Calculated properties

crystal & symmetry & system & method & remark & result \\
\hline
Ti-Fe-Al compound Ti$_{4}$Fe$_{5}$Al & P4/mmm, no. 123 & - & GGA-PBEsol & - & single-crystal elastic constant C33 397.8 GPa; single-crystal elastic constant C44 80.60 GPa; Voigt-Reuss-Hill Poisson ratio ν$_{VRH}$ 0.284; longitudinal wave velocity of the polycrystalline aggregate 7.149 km s⁻¹; transverse acoustic velocity v$_{T}$ in polycrystalline form 3.928 km s⁻¹; Θ$_{D}$ (elastic) 566.1 K \\
ZrSe3 & P21/m & Ti substituting for Se (site 3 of 3), 1 in 24 & MACE-MPA-0 (machine-learned potential) & doubtful: it includes the strain energy of another functional's geometry & substitutional energy 2.1 eV \\
indium gallium aluminum phosphide (InGa$_{2}$Al$_{3}$P$_{6}$) & C2, no. 5 & - & HSE & - & lattice constant a 12.36 Å; lattice parameter b 5.545 Å; lattice constant c 7.834 Å; theoretical density 3.393 g/cm3; mean nearest-neighbor separation 2.380 Å; angle between the a and c axes of the conventional cell 108.2 deg \\
PtZn7 & Fm-3m & Ni substituting for Pt, 1 in 4 & r²SCAN & - & lattice constant a 7.613 Å; average distance from the impurity site to the 12 nearest atoms 2.641 Å; ΔV$_{atom}$/V$_{atom}$ -1.403 % \\
magnesium manganese phosphide (MgMn$_{6}$P$_{4}$) & P$\bar{6}$m2, no. 187 & neutral point defect $\mathrm{V_{P}}$ (9-fold site), supercell of 33 atoms & r²SCAN & - & mean outward NN displacement Δr around the defect -0.074 Å; greatest distance moved by any host atom 0.179 Å \\
Ag8PdZnAl2 & Cm & close pair & r²SCAN & - & N(E) within ~0.4 eV of E$_{F}$ 0.290 states/eV per atom \\
indium telluride (In$_{2}$Te$_{5}$) & C2/m, no. 12 & - & PET-OMAD-S+D3(BJ) (machine-learned potential) & - & VRH shear modulus G 17.37 GPa; Hill-averaged Young's modulus 44.24 GPa; Voigt-Reuss-Hill Poisson ratio ν$_{VRH}$ 0.274 \\
titanium zinc carbide (Ti$_{3}$ZnC$_{2}$) & P6$_{3}$/mmc, no. 194 & neutral point defect $\mathrm{V_{Zn}}$, 48-atom simulation cell, with respect to the elemental phases & r2SCAN+D3(BJ)-ATM & - & E$_{f}$ 1.9 eV \\
yttrium aluminum selenide (Y$_{4}$AlSe$_{2}$) & Cmcm, no. 63 & - & HSE & doubtful: it includes the strain energy of another functional's geometry & ΔH$_{f}$ -1.3 eV atom⁻¹ \\
InAlAsSb & R3m & (11-20) surface, 6.5 Å film & HISS & - & calculated direct gap E$_{g}$,dir 1.074 eV \\
Ir2ZnGa & Fm-3m & Sn substituting for Ga, 1 in 8 & AM05 & doubtful: it includes the strain energy of another functional's geometry & substitutional energy 0.6 eV \\
Cu4Al4Te3SeS4 & P1 & - & HSE12 & doubtful: it includes the strain energy of another functional's geometry & E$_{mix}$ (ref. CuAlSeS and CuAlTeS, both P$\bar{4}$) 5.026 meV per atom \\
Cu-Al compound Cu$_{7}$Al$_{3}$ & C2/m, no. 12 & (110) surface plane, d$_{slab}$ = 7.1 Å & GGA-PBEsol & - & N(E) within ~0.2 eV of E$_{F}$ 0.281 states/eV per atom \\
strontium platinum hydride (Sr$_{2}$PtH$_{6}$) & Cmce, no. 64 & (110) surface plane, d$_{slab}$ = 10.2 Å & HSE & - & electron affinity 1.6 eV \\
Ti-Mo-Sn compound TiMoSn & I4/mmm, no. 139 & (110) surface plane, d$_{slab}$ = 8.9 Å & r²SCAN & - & work function 4.5 eV \\
Na-Sr-Sn compound Na$_{10}$SrSn$_{12}$ & I$\bar{4}$3m, no. 217 & neutral point defect $\mathrm{Na_{Sn}}$, 46-atom simulation cell, with respect to the elemental phases & r²SCAN & - & E$_{f}$ 1.1 eV \\